## CaFeMoSb2(PO4)6 (space group P1)
r²SCAN+U results
remark: the magnetic order is undecided
net magnetic moment: 0.00 μB per atom